At the GGA-PBEsol level, PdAl (P2_13) shows a volume of 14.3 A^3/atom.
At the MGGAC level, the Au2GaSn2(010) surface (Cmc2_1) (19.4 Å thin film) shows an electronic density of states near the Fermi level (within about 0.2 eV) of 0.270 states/eV per atom.